| Crystal | Case | Method | Remark | Result |
|---|---|---|---|---|
| *CH₂OH → *CHOH + *H on the Co/Si-terminated CoSi(100) facet | - | rev-vdW-DF2 | not checked against measurements | ΔE of reaction with adsorbates at infinite separation 0.24 eV |
| the reaction cyclo[CH(O)CHCHCHCH]* + O* → cyclo[CCH(O)CHCHCH]* + OH* on Rh(211) | - | r²SCAN+rVV10//rev-vdW-DF2 | not checked against measurements; the slab's lower magnetic state isn't used | ΔE of reaction with adsorbates at infinite separation -0.29 eV |
| the reaction Al(C2H5)(acac)* → Al(C2H5)* + acac* on Al/Co-terminated CoAl(110) | acac: acetylacetonate | RPBE//rev-vdW-DF2 | this method puts whole depositions too far uphill; the program warned about an electronic state | ΔE of reaction with adsorbates at infinite separation 0.38 eV |
| the reaction NH* → H* + N* on Si-terminated CoSi2(111) | - | optB88-vdW//rev-vdW-DF2 | not checked against measurements; the surface itself rearranges | ΔE of reaction with adsorbates at infinite separation 0.64 eV |
| clean Ru(0001) | reaction [C5H7O2]* + HfCp2Cl2 → Cl* + [C5H7O2]Hf(C5H5)2Cl* (HfCp2Cl2 = dichlorobis(cyclopentadienyl)hafnium) at a full inhibitor layer of acetylacetone (enol) (bound by Hacac → C5H7O2* + ½ H2; 2.5 per nm²), supercell area of 1.57 nm² | r²SCAN+rVV10 | not checked against measurements | reaction energy to the adsorbed products, relative to the separated reactants -1.28 eV |
| amorphous Si3N4 with 4.3 NH2 and 4.3 NH per nm² | reaction N-H* + Ru(tmm)(CO)3 → N-Ru(CO)3(tmm·H)* (Ru(tmm)(CO)3 = tricarbonyl(trimethylenemethane)ruthenium) at a full inhibitor layer of dichlorodimethylsilane (bound by SiMe2Cl2 + H* → SiC2H6Cl* + HCl; 2.6 per nm²), 1.16 nm² cell | HSE06-D3(BJ)//r²SCAN+rVV10 | not checked against measurements; its edge-sharing tetrahedra may be unusually reactive; one patch of a glass that a learned potential made; the slab has a lower form | reaction energy to the adsorbed products, relative to the separated reactants 2.12 eV |
| clean Cu(111) | reaction SiMe(NMe2)3 → C7H20N3Si* + H* (by C-H scission; SiMe(NMe2)3 = tris(dimethylamino)(methyl)silane), supercell area of 0.88 nm² | RPBE//r²SCAN+rVV10 | not checked against measurements | reaction energy to the adsorbed products, relative to the separated reactants 1.47 eV |
| surface reaction Zn(C₂H₅)₂_ads → Zn(C₂H₅)_ads + C₂H₅_ads over Ir(111) | - | r²SCAN+rVV10//rev-vdW-DF2 | this method puts whole depositions too far uphill | ΔE of reaction with adsorbates at infinite separation -0.47 eV |
| dissociation of adsorbed CoO(CH₂CHCH₂) into adsorbed Co(CH₂CHCH₂) and O on Co(0001) | - | r²SCAN+rVV10//rev-vdW-DF2 | this method puts whole depositions too far uphill | ΔE of reaction with adsorbates at infinite separation 0.39 eV |
| a-SiO₂ with an OH site density of 4.1 sites/nm² | reaction O-H* + HfCp(NMe2)3 → O-Hf(C5H5)(NMe2)2* + HNMe2 (HfCp(NMe2)3 = (cyclopentadienyl)tris(dimethylamido)hafnium) at a full inhibitor layer of pivalic acid (bound by tBuCOOH + OH* → C5H9O2* + H2O; 2.8 per nm²), less one molecule per cell,, supercell area of 1.45 nm² | ωB97M-V//r²SCAN+rVV10 | not checked against measurements; one patch of a glass that a learned potential made; the separated products may be too high; the slab has a lower form | reaction energy between isolated reactants and isolated products -0.96 eV |
| the reaction CH3I* → CH3* + I* on N/Ti-terminated TiN(100) | - | RPBE//rev-vdW-DF2 | not checked against measurements | ΔE of reaction with adsorbates at infinite separation -1.46 eV |
| the reaction MoCl5* + B* → MoCl4* + BCl* on Mo(321) | - | rev-vdW-DF2 | this method puts whole depositions too far uphill | ΔE of reaction with adsorbates at infinite separation -0.39 eV |
| biaxially strained (+1.5%) clean Si(001)-(2×1) | reaction C (adatom) + Si (top layer) → C (top layer) + Si (adatom) (an adatom's exchange into the top layer), surface supercell of 2.44 nm² | rev-vdW-DF2//r²SCAN+rVV10 | not checked against measurements; a bare dimer is flat rather than buckled in some state; on this stretched face a flat dimer may be lower | ΔE_rxn -0.49 eV |
| clean W(110) | reaction Hf(NMe2)4 → Hf(NMe2)3* + NMe2* (Hf(NMe2)4 = tetrakis(dimethylamido)hafnium) at a full inhibitor layer of butyl(dimethylamino)dimethylsilane (bound by SiMe2(nBu)(NMe2) → SiC8H20N* + ½ H2; 2.0 per nm²), supercell area of 1.48 nm² | rev-vdW-DF2//r²SCAN+rVV10 | not checked against measurements; a product has no bond to the surface, and might desorb | reaction energy to the adsorbed products, relative to the separated reactants 0.98 eV |
| amorphous Al2O3 with 7.2 OH per nm² | reaction O-H* + B2H6 → O-B2H5* + H2, 1.11 nm² cell | optB88-vdW//r²SCAN+rVV10 | not checked against measurements; one patch of a glass that a learned potential made; the slab has a lower form | overall reaction energy, separated reactants to separated products (annealed surface) -0.87 eV |
| Si0.5Ge0.5(100)-(2×1), with one Cl on each dimer atom | reaction SiH2Cl2 → SiH2Cl* + Cl* (opening one of the surface's Si-Ge bonds), 1.22 nm² cell | HSE06-D3(BJ)//r²SCAN+rVV10 | not checked against measurements; one random arrangement of the alloy | reaction energy to the adsorbed products, relative to the separated reactants 1.15 eV |
| *Al(C₂H₅)₂Cl → *Al(C₂H₅)₂ + *Cl on the Al/Ni-terminated NiAl(110) facet | - | r²SCAN+rVV10//rev-vdW-DF2 | this method puts whole depositions too far uphill | ΔE of reaction with adsorbates at infinite separation 0.05 eV |
| SiCl₂N(CH₃)₂* ⟶ SiClN(CH₃)₂* + Cl* at the Ni-terminated (100) facet of δ-phase Ni₂Si (lattice constants b < a < c) | - | optB88-vdW//rev-vdW-DF2 | not checked against measurements | ΔE of reaction with adsorbates at infinite separation -0.09 eV |
| a-Ta₂O₅ with an OH site density of 4.7 sites/nm² | reaction [C4H9O3P]H* + Ru(EtCp)2 → [C4H9O3P]Ru(EtCp)* + EtCpH (Ru(EtCp)2 = bis(ethylcyclopentadienyl)ruthenium) at a full inhibitor layer of butylphosphonic acid (bound by BuPO3H2 + OH* → PC4H10O3* + H2O; 4.7 per nm²), less one molecule per cell,, supercell area of 1.27 nm² | HSE06-D3(BJ)//r²SCAN+rVV10 | not checked against measurements; one patch of a glass that a learned potential made; the reference layer relaxed to a lower form; the slab has a lower form | reaction energy to the adsorbed products, relative to the separated reactants 0.59 eV |
| surface reaction CH₂NH(ads) → CH₂N(ads) + H(ads) on the Mo/N-terminated (001) plane of β-Mo₂N | - | rev-vdW-DF2 | not checked against measurements | ΔE of reaction with adsorbates at infinite separation -0.02 eV |
| dissociation of adsorbed CH₃CH(CH₃)OH into adsorbed CH₃CH(CH₃)O and H on Ni(111) | - | r²SCAN+rVV10//rev-vdW-DF2 | not checked against measurements | ΔE of reaction with adsorbates at infinite separation -0.93 eV |
| CH₃CC* → CH₂CC* + H* on the Al-terminated Al₃Ti(110) surface | - | RPBE//rev-vdW-DF2 | not checked against measurements | ΔE of reaction with adsorbates at infinite separation 0.38 eV |
| a-HfO₂ with an OH site density of 6.7 sites/nm² | reaction O-H* + Ru(C6H6)(chd) → O-Ru(C6H6)(chd·H)* (Ru(C6H6)(chd) = (benzene)(1,3-cyclohexadiene)ruthenium), supercell area of 1.19 nm² | HSE06-D3(BJ)//r²SCAN+rVV10 | not checked against measurements; one patch of a glass that a learned potential made | reaction energy to the adsorbed products, relative to the separated reactants -0.70 eV |
| otherwise clean Si(001)-2×1 with in-plane strain ε∥ = −1.5% | reaction SiH2* → SiH* + H* (decomposition of an adsorbed fragment; the group's H moves to a surface Si atom that is bonded to its site) bridging neighbouring atoms of two dimers in one row (Si and Si), surface supercell of 2.29 nm² | rev-vdW-DF2//r²SCAN+rVV10 | not checked against measurements; a state with two lone dangling bonds may have a lower, spin-polarized form; its electronic state is in doubt | ΔE_rxn 0.13 eV |
| the reaction CN* → C* + N* on Si-terminated NiSi2(111) | - | optB88-vdW//rev-vdW-DF2 | not checked against measurements | ΔE of reaction with adsorbates at infinite separation 1.84 eV |
| reaction Cu(dmap)2* → Cu(CH3N(CH3)CH2CH(CH2)O)(dmap)* + H* on Al-terminated θ-CuAl2(001) | dmap: 1-dimethylamino-2-propoxide | optB88-vdW//rev-vdW-DF2 | this method puts whole depositions too far uphill; a bond is so stretched that an adsorbate may be little more than its pieces | ΔE of reaction with adsorbates at infinite separation 0.35 eV |
| splitting of surface-bound SiH₂Cl into surface-bound SiH₂ and one chlorine adatom on the molybdenum/silicon-terminated (110) face of tetragonal MoSi₂ | - | optB88-vdW//rev-vdW-DF2 | not checked against measurements | ΔE of reaction with adsorbates at infinite separation -0.50 eV |
| *CH₂CCHCCH → *CHCCHCCH + *H on the Al/Ir-terminated IrAl(110) facet | - | RPBE//rev-vdW-DF2 | not checked against measurements | ΔE of reaction with adsorbates at infinite separation -0.05 eV |
| H elimination from cyclo[CH₂CH₂CHCHCH]* to give CpH* and H* on the Al/Sc-terminated (111) facet of Al₃Sc | - | RPBE//rev-vdW-DF2 | not checked against measurements | ΔE of reaction with adsorbates at infinite separation 0.02 eV |
| the reaction Ti(C2H5)Cl3* → Ti(C2H4)Cl3* + H* on Al-terminated γ-TiAl(110) | - | rev-vdW-DF2 | this method puts whole depositions too far uphill | ΔE of reaction with adsorbates at infinite separation 0.09 eV |
| the reaction NbH2* → NbH* + H* on Si-terminated NbSi2(10-12) | - | RPBE//rev-vdW-DF2 | this method puts whole depositions too far uphill; the surface itself rearranges | ΔE of reaction with adsorbates at infinite separation 0.03 eV |
| a-TiO₂ with an OH site density of 4.1 sites/nm² | reaction [C4H9S]* + Ru(EtCp)2 → EtCp* + [C4H9S]Ru(EtCp) (Ru(EtCp)2 = bis(ethylcyclopentadienyl)ruthenium) at a full inhibitor layer of butanethiol (bound by BuSH + OH* → C4H9S* + H2O; 2.7 per nm²), less one molecule per cell,, supercell area of 1.46 nm² | HSE06-D3(BJ)//r²SCAN+rVV10 | not checked against measurements; one patch of a glass that a learned potential made | reaction energy between isolated reactants and isolated products 1.69 eV |